Ca2BrI3 in P3m1 by PBE+D3(BJ) → elastic constant C13 7.81 GPa, elastic constant C33 18.85 GPa, elastic constant C44 5.45 GPa, Poisson's ratio (Hill average) 0.271
half-Heusler TiCoSb, ε_[110] = +1.2%, uniaxial by optB88-vdW → energy relative to the unstrained cell 1.288 meV/atom, uniaxial stress, positive in tension 2.109 GPa
K₂Na₂H₄SeS₃ in #8, +6.75% [100]/[010] shear strain by LAK → electron effective mass 0.38 m_e
InGa₃TeSe₃ in #156 by r2SCAN (remark: doubtful: it includes the strain energy of another functional's geometry) → formation energy -0.57 eV/atom
Pb₃AsPO₈ in #160 by PBE0@PBE → calculated smallest direct gap 5.282 eV
CoP (cobalt phosphide) in #62 by PW91 → density of states within about 0.2 eV of the Fermi level 0.513 states/eV per atom
cuprite Cu₂O, ε_[001] = +0.75%, uniaxial by HSEsol → calculated band gap 1.89 eV [lab value: unstrained Cu2O (cuprite, Pn-3m): band gap 2.0 eV]
Sr₂RuSnO₆ (strontium ruthenium tin oxide) in #123, at 8 GPa by r2SCAN (remark: not the ground state) → calculated band gap 0.00 eV
MoAlN2 in P4/mmm, on the lattice of MoVN2 by PBEsol+SOC (remark: doubtful) → density of states within about 0.2 eV of the Fermi level 0.506 states/eV per atom
Sn3PbO4, sheet, +1.6% uniaxial strain in its plane, at right angles to a shortest lattice vector by HSE06@PBE → calculated smallest direct gap 3.660 eV
intermetallic NiAg₂Al₃ in #123, (001) in-plane biaxial strain of +0.75% by RPBE → density of states within about 0.2 eV of the Fermi level 0.261 states/eV per atom
cubic BaPbO₃ by vdW-DF → formation energy -1.85 eV/atom
ordered CdS₀.₅Se₀.₅ in #115 by PET-OMat-S (machine-learned potential) → lowest optical phonon at the zone centre (negative if imaginary) 48.09 cm⁻¹
Mg₂ZnO₃ (magnesium zinc oxide) in #164, (0001) in-plane biaxial strain of -1.2% by HSE06@PBE → calculated band gap 5.37 eV
AlN (aluminum nitride), ε_[0001] = +1%, uniaxial by PBEsol → lowest optical phonon at the zone centre (negative if imaginary) 231.9 cm⁻¹, mean electronic relative permittivity 4.597, long-wavelength refractive index (mean over directions) 2.144, birefringence (extraordinary less ordinary index) 0.057 [lab value: unstrained AlN (P63mc): electronic permittivity 4.6; unstrained AlN (wurtzite, P63mc): refractive index 2.15 (300 K, infrared)]
LiZnBiS₄ (lithium zinc bismuth sulfide) in #82, at 0.5 GPa by HSE06@PBE → calculated band gap 1.51 eV